Simulation summary

clean Ru(0001) surface, one impact of a neutral 25 eV O atom, θi = 0° from the normal, aim point 0.1 Å off the topmost Ru, impact parameter b = 0.10 Å (top Ru) and 1.48 Å (Ru, 2.0 Å deep), T_slab = 0 K
functional: r²SCAN molecular dynamics
remark: not checked against measurements; the pseudopotentials make the closest collision's repulsion too high; one trajectory, not a mean
kinetic energy retained by the reflected oxygen: 13.96 eV
kinetic energy of reflected oxygen normalised to its impact energy (E/E0): 55.8 %
polar emission angle of reflected oxygen, measured from the target normal: 14 degrees
lab-frame scattering angle of reflected O w.r.t. its incident direction: 166 degrees